{"formula": "β-Si3N4 (0001) surface with NH2 and NH densities of 6.0 and 6.0 nm⁻², respectively", "case": "reaction N-SiHCl2* + NH2 → N-SiHCl(NH2)* + Cl (ligand's substitution by a radical; following N-H* + SiHCl3 → N-SiHCl2* + HCl; the grafted Si is bonded to one NH of the surface), surface supercell of 1.50 nm²", "xc": "RPBE//r2SCAN+rVV10", "remark": "not checked against measurements", "reaction energy (from the separated reactants to the separated products) [eV]": 0.21, "reaction energy (from the separated reactants to the adsorbed products, before desorption) [eV]": -0.78, "desorption energy of the gaseous product [eV]": 0.98}
{"formula": "CoCl2* dissociation to CoCl* + Cl* on the Co/Si termination of CoSi(100), Cl-precovered at 8.5 nm⁻²", "case": "A = 1.17 nm²", "xc": "rev-vdW-DF2", "remark": "this method missed its lab check on clean surfaces' barriers; the barrier may be too high, as the path starts above the reactants' lowest state; the surface itself rearranges; the layer rearranges into a higher form than its reference, and a lower one may exist; only an estimate, as no saddle converged", "energy of the transition state less that on the clean surface, both relative to the gas [eV]": 3.41}
{"formula": "isolated Co adatom on Ir(111) covered with 0.25 ML of Cl", "xc": "RPBE", "remark": "not checked against measurements; it has partly or wholly broken a bond of the surface; the added element's arrangement is assumed", "hopping diffusion barrier in the easiest direction [eV]": 0.292}
{"formula": "AlN(0001) with 3/4 ML NH2 and 1/4 ML NH3 on the Al top layer", "case": "one impact of a neutral 25 eV Ar atom, along the normal, aimed 0.1 Å from the highest Al atom, closest distance of the line 0.75 Å to H 0.6 Å above the top and 0.90 Å to H 0.5 Å above the top, with the slab at 0 K, when the force on the projectile is greatest", "xc": "PBEsol on r2SCAN geometries", "remark": "not checked against measurements; one trajectory, not a mean", "potential energy (relative to the slab at rest and the projectile far away) [eV]": 7.93}
{"formula": "pristine TiN (100) facet", "case": "surface Ti atom (bonded to 5 N, and to Br of the adsorbate; level with the adsorbate-free surface's top heavy atom; one of 4 alike) beside intact adsorbed SiBr4, adsorbate coverage of 0.86 per nm²", "xc": "r2SCAN+rVV10", "remark": "partly dissociated, with a bond stretched by over 18%; at best metastable, as a reacted form is lower", "shortest bond length Ti-N [Å]": 2.07, "longest bond length Ti-N [Å]": 2.24, "bond length Ti-Br (to the adsorbate) [Å]": 2.60}
{"formula": "bare Ta(110)", "case": "ordered monolayer of the alcohol C10H5F17O (R-OH → RO* + ½ H2, R = 1H,1H,2H,2H-perfluorodecyl), 3.26 molecules per nm², 1 per cell", "xc": "rev-vdW-DF2", "remark": "not checked against measurements", "reaction energy per molecule (from the uncoated surface and the gas, negative if favourable) [eV]": -2.95, "reaction energy per area (from the uncoated surface and the gas, negative if favourable) [eV/nm²]": -9.6, "work function of the uncoated surface [eV]": 5.00}
{"formula": "elementary step SiCl4* → SiCl3* + Cl* on NiSi2(111) (Si termination) with CH2CHCH2 pre-adsorbed at 5.2 per nm²", "case": "A = 1.15 nm²", "xc": "harmonic transition-state theory on RPBE//rev-vdW-DF2", "remark": "the surface itself rearranges; the layer has a lower arrangement that the search missed; the search may have missed a lower arrangement of the layer; the barrier may be too low, as DFT didn't follow the whole path; may be too fast, as any rise to the separated fragments isn't counted; the reactant is unbound in this method, so this means little", "log10 of the forward rate constant in s⁻¹ (200 °C)": -17.2, "log10 of the forward rate constant in s⁻¹ (300 °C)": -11.9, "log10 of the forward rate constant in s⁻¹ (400 °C)": -8.2}
{"formula": "wurtzite gallium nitride", "case": "Ga-site Ca paired with Ga-site Cd, lowest-energy structure taken separately for each charge", "xc": "HSE06", "remark": "the spin is unsure; not checked against measurements", "transition level above the valence band top at a hydrostatic volume change of -1.5% (0/-1) [eV]": 0.421, "transition level above the valence band top at a hydrostatic volume change of +1.5% (0/-1) [eV]": 0.431, "transition level above the valence band top at -2% biaxial strain in the (001) plane (0/-1) [eV]": 0.343, "transition level above the valence band top at +2% biaxial strain in the (001) plane (0/-1) [eV]": 0.377, "transition level above the valence band top at -1% strain under uniaxial stress along [100] in the most favourable orientation (0/-1) [eV]": 0.373, "transition level above the valence band top at +1% strain under uniaxial stress along [100] in the most favourable orientation (0/-1) [eV]": 0.406}
{"formula": "one B atom on free-standing monolayer h-BN with a 21.8° tilt boundary of pentagons and heptagons, with B-B bonds", "case": "the relaxed defect's two sides differ, and one is called the upper", "xc": "HSE06-D3(BJ) on r2SCAN+rVV10 geometries", "remark": "r2SCAN+rVV10 missed the one such barrier measured; bonds of the sheet break open; the top is no saddle, but the path's highest minimum; only between two bound sites, not for getting free; leaving the opening costs more; changing places with one of the sheet's atoms may be far easier; partly strain, at r2SCAN+rVV10's lattice constant", "barrier to pass through the sheet from where it lands (from above) [eV]": 0.69, "barrier to pass through the sheet from where it lands (from below) [eV]": 0.00}
{"formula": "perovskite SrZrO3 with 1 Al_Zr and 1 Ta_Zr substitutions in 8 formula units", "case": "stress-free P-1 structure, most stable ordering found, pseudocubic frame with a ≤ b ≤ c", "xc": "PBEsol on r2SCAN+rVV10 geometries", "remark": "not checked against measurements", "mean Born effective charge of Sr along a [e]": 2.54, "mean Born effective charge of Sr along b [e]": 2.54, "mean Born effective charge of Sr along c [e]": 2.52, "mean Born effective charge of Zr along a [e]": 5.83, "mean Born effective charge of Zr along b [e]": 5.84, "mean Born effective charge of Zr along c [e]": 5.98}
{"formula": "a-In-Ga-O (cation ratio In:Ga = 3:1)", "case": "In atom (bonded to 5 O; to 6 O without the defect; 2.26 Å from the defect) at an O vacancy (charge +2; the missing O was bonded to 2 In and 1 Ga; nearest metals In at 2.3 Å, Ga at 2.3 Å, In at 2.4 Å, Ga at 3.2 Å and In at 3.4 Å)", "xc": "LAK on r2SCAN geometries", "remark": "such values missed their lab check, which had only other elements; a learned potential made the glass; includes a lasting rearrangement of the glass", "quadrupole coupling C_Q of ¹¹⁵In [MHz]": 309}
{"formula": "a-Ga-Zn-O (cation ratio Ga:Zn = 2:1)", "case": "O atom (bonded to 2 Ga and 1 Zn; 3.54 Å from the defect) at interstitial H (charge +1; as a hydroxyl; nearest metals Ga at 2.3 Å, Zn at 2.5 Å, Zn at 2.5 Å, Ga at 2.9 Å and Ga at 3.1 Å)", "xc": "r2SCAN", "remark": "not checked against measurements; a learned potential made the glass; without the cell's charged background, about 0.2 eV higher per unit of positive charge; with the core hole its sign may differ", "initial-state O 1s binding-energy shift (relative to its element's mean in the defect-free film) [eV]": 0.24, "initial-state O 1s binding-energy shift (relative to the same atom without the defect) [eV]": 0.08}